crystal  method  remark  distance to the closest Cu atom at the transition state for the easiest surface hop [Å]  adatom height at the transition state of the easiest hop, relative to the clean surface's outermost atom [Å]  q<sub>Bader</sub>(TS), lowest-barrier hop [e]  size of the adatom's Hirshfeld spin moment at the activated state of the easiest hop [Bohr magnetons]
single Ru_ad on Ru-substituted Cu(100) (top-layer Ru atomic fraction 0.25)  DFT-PBEsol  the added element's arrangement is assumed  2.28  1.39  -0.03  1.32